Computed values

Calculations on gaseous SeF2⁺ (doublet, cation of: selenium difluoride) with ωB97X-D3(BJ) yield a centre-to-ligand Se–F distance of 1.657 angstrom and an angle subtended at Se by two F atoms of 98 deg.
With PBE0-D3(BJ), we obtain for gaseous SeF a Se-L bond length (L bound through F) of 1.737 angstrom, an intrinsic atomic orbital partial charge on the central selenium of 0.44 e and a Bader charge of the central Se atom of 0.59 e.